DFT results

At the r²SCAN level, He trapped at a vacancy in Ti in P63/mmc (vacancies in equilibrium, under 1 bar of He, if no compound forms) (remark: not checked against measurements) shows a log10 of the helium solubility (atoms per host atom) at 100 °C of -58.0, a log10 of the helium solubility (atoms per host atom) at 400 °C of -34.3 and a log10 of the helium solubility (atoms per host atom) at 800 °C of -23.3.